DFT results

When a tetragonal P42/nmc ZrO₂ supercell with substitutional Ce clustered on adjacent positions making up 12.5% of the cation sublattice (fully relaxed Zr₂₈Ce₄O₆₄ supercell) is calculated with r2SCAN+rVV10 (remark: this method missed its lab check), the average low-frequency dielectric constant at constant strain is 49.4, the lowest principal static dielectric constant at constant strain is 20.0, the second-largest principal static permittivity at constant strain is 63.4 and the maximum principal value of the clamped static dielectric tensor (constant strain) is 64.7.
We ran DFT (LDA) on a (101) superlattice of rutile TiO2 and ZrO2 (1 and 1 cation planes in turn, stress-free, space group Pc, the ideal rutile cell's axes, single domain at 0 K and fixed strain) (remark: the same calculation in r2SCAN+rVV10 missed its lab check; the cell is polar, so this may be a frozen ferroelectric's response; undoped rutile TiO2 comes out much too soft) and found that its mean static dielectric constant ε_0 is 59.5, its total (electronic + ionic) out-of-plane dielectric constant is 65.3, its static dielectric constant ε_0 in the a direction is 55.0, its zero-frequency dielectric constant for E ∥ b is 64.0 and its static permittivity ε_c is 59.4.
When ZrO₂ with the monoclinic P21/c structure and 37.5% cationic substitution by Ti (relaxed lattice parameters and positions (zero stress), one Zr₂₀Ti₁₂O₆₄ SQS, no configurational averaging) is calculated with DFT-PBEsol, the average low-frequency dielectric constant at constant strain is 25.9, the lowest principal static dielectric constant at constant strain is 19.2, the second-largest principal static permittivity at constant strain is 26.1 and the maximum principal value of the clamped static dielectric tensor (constant strain) is 32.3.
We ran r2SCAN+rVV10 on ZrO₂:Ce (Pca2₁, Ce on 6.25% of cation sites) ((111) film, -2% biaxial strain, one Zr₃₀Ce₂O₆₄ SQS) (remark: not checked against measurements) and found that its average low-frequency dielectric constant at constant strain is 25.4, its static relative permittivity ε_r along the film normal at constant strain is 26.6, its average high-frequency dielectric constant ε_∞ is 5.19, its ε_11^S (static, a = long axis) is 21.4, its ε_b at fixed strain (static) is 26.2 and its static dielectric constant along the polar c axis at fixed strain is 28.7.
When a rutile-based superlattice of TiO₂ and HfO₂ layered parallel to the (001) plane (1 and 3 cation planes in turn, stress-free, space group Cmmm, the ideal rutile cell's axes a ≤ b, single domain at 0 K and fixed strain) is calculated with DFT-PBEsol (remark: the same calculation in r2SCAN+rVV10 missed its lab check; undoped rutile TiO2 comes out much too soft), the mean static dielectric constant ε_0 is 54.1, the total (electronic + ionic) out-of-plane dielectric constant is 63.7, the static dielectric constant ε_0 in the a direction is 49.2, the zero-frequency dielectric constant for E ∥ b is 49.2 and the static permittivity ε_c is 63.7.
When rutile TiO2 ((110) film clamped to the lattice of IrO2, space group Cmm2, the ideal rutile cell's axes a ≤ b, single domain at 0 K and fixed strain) is calculated with DFT-PBEsol (remark: the same calculation in r2SCAN+rVV10 missed its lab check; the cell is polar, so this may be a frozen ferroelectric's response; undoped rutile TiO2 comes out much too soft), the mean static dielectric constant ε_0 is 63.4, the out-of-plane static dielectric constant is 83.0, the static dielectric constant ε_0 in the a direction is 74.4, the zero-frequency dielectric constant for E ∥ b is 74.4 and the static permittivity ε_c is 41.3.
We ran DFT-r2SCAN on ZrO₂ with the monoclinic P21/c structure and 6.25% cationic substitution by Si (epitaxially strained to the (001) plane of the polar phase at -1% biaxial strain, in its own lowest-energy orientation, single Zr₃₀Si₂O₆₄ SQS) (remark: not checked against measurements; the monoclinic phase is strongly distorted) and found that its average low-frequency dielectric constant at constant strain is 19.5, its clamped static out-of-plane κ for the long axis along the film normal and the 2-fold axis in the film plane is 17.5, its average high-frequency dielectric constant ε_∞ is 4.73, its lowest principal static dielectric constant at constant strain is 16.9, its second-largest principal static permittivity at constant strain is 18.7 and its maximum principal value of the clamped static dielectric tensor (constant strain) is 22.8.
We ran DFT-PBEsol on HfO₂ in the tetragonal P42/nmc structure with Bi replacing 12.5% of the cations, charge-balanced by vacancies on 3.12% of the O sites (relaxed lattice parameters and positions (zero stress), one Hf₂₈Bi₄O₆₂ SQS, no configurational averaging) (remark: the same calculation in r2SCAN+rVV10 missed its lab check; the tetragonal cell is distorted, and is tetragonal only on average) and found that its average low-frequency dielectric constant at constant strain is 35.4, its lowest principal static dielectric constant at constant strain is 25.2, its second-largest principal static permittivity at constant strain is 33.5 and its maximum principal value of the clamped static dielectric tensor (constant strain) is 47.6.